Computed values

| Crystal | Case | Theory | Remark | O 1s binding energy shift without final-state effects, relative to the O average in the defect-free film [eV] | ΔEB(O 1s, initial state) with respect to the same site in the defect-free cell [eV] |
|---|---|---|---|---|---|
| amorphous indium-gallium oxide (1:1 In:Ga) | O atom (bonded to 2 In and 1 Ga; 3.91 Å from the defect) at interstitial H (charge -1; as a hydroxyl; nearest metals In at 2.4 Å, Ga at 2.6 Å, In at 2.8 Å, Ga at 3.1 Å and Ga at 3.3 Å) | DFT (r2SCAN) | not checked against measurements; a learned potential made the glass; metals trap two of the electrons, and in HSE06 such forms are almost never as stable as charge +1; without the cell's charged background, about 0.2 eV higher per unit of positive charge; with the core hole its sign may differ | -0.08 | -0.29 |
| In₂O₃ (amorphous) | O atom (bonded to 3 In; to 4 In without the defect; 3.16 Å from the defect) at interstitial H (charge +1; as a hydroxyl; nearest metals In at 2.6 Å, In at 2.7 Å, In at 2.7 Å, In at 2.9 Å and In at 2.9 Å) | DFT (r2SCAN) | not checked against measurements; a learned potential made the glass; without the cell's charged background, about 0.2 eV higher per unit of positive charge; with the core hole its sign may differ | -0.02 | 0.13 |
| amorphous InGaZnO4 of low density (4.75 g/cm³) | O atom (bonded to 2 In, 1 Ga and 1 Zn; 2.43 Å from the defect) at an O vacancy (charge +2; the missing O was bonded to 1 In, 1 Ga and 2 Zn; nearest metals Zn at 1.9 Å, Ga at 2.2 Å, In at 2.6 Å, Zn at 2.7 Å and Zn at 3.0 Å) | DFT (r2SCAN) | not checked against measurements; a learned potential made the glass; includes a lasting rearrangement of the glass; without the cell's charged background, about 0.2 eV higher per unit of positive charge; with the core hole its sign may differ | 0.89 | 0.32 |
| amorphous Ga-Zn oxide (Ga:Zn = 5:1) | O atom (bonded to 3 Ga; 2.16 Å from the defect) at an O vacancy holding one H (charge +1; as H on metal; the missing O was bonded to 3 Ga; nearest metals Ga at 1.8 Å, Ga at 1.8 Å, Ga at 2.0 Å, Zn at 2.9 Å and Ga at 3.0 Å) | DFT (r2SCAN) | not checked against measurements; a learned potential made the glass; without the cell's charged background, about 0.2 eV higher per unit of positive charge; with the core hole its sign may differ | -0.13 | 0.36 |
| amorphous In-Ga-Zn oxide (In:Ga:Zn = 1:1:4) | O atom (bonded to 4 Zn; 3.89 Å from the defect) at an O vacancy (charge +2; the missing O was bonded to 1 Ga and 2 Zn; nearest metals Zn at 2.1 Å, Zn at 2.3 Å, Ga at 2.9 Å, Zn at 3.1 Å and Zn at 3.2 Å) | DFT (r2SCAN) | not checked against measurements; a learned potential made the glass; without the cell's charged background, about 0.2 eV higher per unit of positive charge; with the core hole its sign may differ | -0.25 | 0.14 |
| amorphous indium-gallium oxide (1:2 In:Ga) | O atom (bonded to 1 In and 2 Ga; 2.94 Å from the defect) at an O vacancy holding one H (charge -1; as H on metal; the missing O was bonded to 1 In and 2 Ga; nearest metals Ga at 1.5 Å, In at 1.6 Å, Ga at 2.3 Å, Ga at 3.3 Å and In at 3.4 Å) | DFT (r2SCAN) | not checked against measurements; a learned potential made the glass; metals trap two of the electrons, and in HSE06 such forms are almost never as stable as charge +1; without the cell's charged background, about 0.2 eV higher per unit of positive charge; with the core hole its sign may differ | 0.74 | 0.19 |
| amorphous phase of In-Ga-Zn-O with 5:1:3 cation stoichiometry | O atom (of a hydroxyl; neighbours In at 2.11 Å (which has 6 O), Zn at 2.13 Å (5 O); H at 1.008 Å; 1.01 Å from the defect) at interstitial H (charge +1; as a hydroxyl; nearest metals In at 2.5 Å, In at 2.6 Å, Zn at 2.6 Å, In at 2.7 Å and Zn at 2.7 Å) | DFT (r2SCAN) | not checked against measurements; a learned potential made the glass; without the cell's charged background, about 0.2 eV higher per unit of positive charge; with the core hole its sign may differ | 0.67 | 0.76 |
| Ga₂O₃ (amorphous) | O atom (bonded to 3 Ga; 3.75 Å from the defect) at an O vacancy (charge 0; the missing O was bonded to 3 Ga; nearest metals Ga at 1.4 Å, Ga at 1.5 Å, Ga at 2.3 Å, Ga at 3.3 Å and Ga at 3.3 Å) | DFT (r2SCAN) | not checked against measurements; a learned potential made the glass; with the core hole its sign may differ | 0.16 | 0.12 |
| amorphous In-Ga oxide (In:Ga = 1:5) | O atom (bonded to 2 In and 1 Ga; 3.15 Å from the defect) at an O vacancy (charge 0; the missing O was bonded to 3 Ga; nearest metals Ga at 1.5 Å, Ga at 1.8 Å, Ga at 2.4 Å, Ga at 2.9 Å and In at 3.6 Å) | DFT (r2SCAN) | not checked against measurements; a learned potential made the glass; with the core hole its sign may differ | -0.81 | -0.14 |
| amorphous phase of In-Ga-Zn-O with 1:2:1 cation stoichiometry | O atom (bonded to 2 Ga and 1 Zn; 2.48 Å from the defect) at interstitial H (charge -1; as a hydroxyl; nearest metals Ga at 2.3 Å, Ga at 2.4 Å, In at 2.5 Å, Ga at 2.6 Å and In at 2.9 Å) | DFT (r2SCAN) | not checked against measurements; a learned potential made the glass; metals trap two of the electrons, and in HSE06 such forms are almost never as stable as charge +1; includes a lasting rearrangement of the glass; without the cell's charged background, about 0.2 eV higher per unit of positive charge; with the core hole its sign may differ | 0.27 | 0.14 |
| amorphous phase of In-Ga-Zn-O with 1:3:2 cation stoichiometry | O atom (bonded to 3 Ga; to 3 Ga and 1 Zn without the defect; 2.28 Å from the defect) at an O vacancy (charge 0; the missing O was bonded to 1 In, 2 Ga and 1 Zn; nearest metals In at 1.6 Å, Ga at 2.0 Å, Zn at 2.1 Å, Ga at 2.2 Å and Zn at 3.6 Å) | DFT (r2SCAN) | not checked against measurements; a learned potential made the glass; with the core hole its sign may differ | 0.20 | 0.43 |
| amorphous phase of In-Ga-Zn-O with 2:1:1 cation stoichiometry | O atom (bonded to 1 In, 1 Ga and 1 Zn; to 2 In, 1 Ga and 1 Zn without the defect; 3.07 Å from the defect) at interstitial H (charge +1; as a hydroxyl; nearest metals Zn at 2.5 Å, In at 2.6 Å, Zn at 2.7 Å, Ga at 2.9 Å and Zn at 2.9 Å) | DFT (r2SCAN) | not checked against measurements; a learned potential made the glass; includes a lasting rearrangement of the glass; without the cell's charged background, about 0.2 eV higher per unit of positive charge; with the core hole its sign may differ | -0.17 | -0.19 |
| amorphous indium-zinc oxide (2:1 In:Zn) | O atom (bonded to 3 In; to 3 In and 1 Zn without the defect; 3.40 Å from the defect) at interstitial H (charge +1; as a hydroxyl; nearest metals In at 2.6 Å, Zn at 2.6 Å, In at 2.7 Å, In at 2.7 Å and In at 3.0 Å) | DFT (r2SCAN) | not checked against measurements; a learned potential made the glass; includes a lasting rearrangement of the glass; without the cell's charged background, about 0.2 eV higher per unit of positive charge; with the core hole its sign may differ | -0.15 | -0.32 |
| amorphous phase of In-Ga-Zn-O with 1:3:6 cation stoichiometry | O atom (bonded to 2 Ga and 1 Zn; 2.91 Å from the defect) at an O vacancy holding one H (charge -1; as H on metal; the missing O was bonded to 1 Ga and 3 Zn; nearest metals Zn at 1.5 Å, Ga at 1.7 Å, Zn at 2.0 Å, Zn at 2.3 Å and Ga at 3.5 Å) | DFT (r2SCAN) | not checked against measurements; a learned potential made the glass; metals trap two of the electrons, and in HSE06 such forms are almost never as stable as charge +1; without the cell's charged background, about 0.2 eV higher per unit of positive charge; with the core hole its sign may differ | -0.07 | -0.18 |
| amorphous In-Zn oxide (In:Zn = 1:2) | O atom (bonded to 2 In and 2 Zn; 3.01 Å from the defect) at an O vacancy (charge +2; the missing O was bonded to 2 In and 2 Zn; nearest metals Zn at 2.2 Å, In at 2.5 Å, In at 2.6 Å, Zn at 2.7 Å and Zn at 3.1 Å) | DFT (r2SCAN) | not checked against measurements; a learned potential made the glass; without the cell's charged background, about 0.2 eV higher per unit of positive charge; with the core hole its sign may differ | 0.32 | 0.20 |
| amorphous indium-gallium oxide (2:1 In:Ga) | O atom (neighbours Ga at 1.80 Å (which has 4 O), Ga at 1.82 Å (4 O), In at 2.20 Å (6 O); 2.54 Å from the defect) at an O vacancy (charge +2; the missing O was bonded to 1 In and 2 Ga; nearest metals Ga at 2.6 Å, In at 2.7 Å, In at 2.9 Å, Ga at 2.9 Å and Ga at 3.5 Å) | DFT (r2SCAN) | not checked against measurements; a learned potential made the glass; includes a lasting rearrangement of the glass; without the cell's charged background, about 0.2 eV higher per unit of positive charge; with the core hole its sign may differ | 0.23 | -0.50 |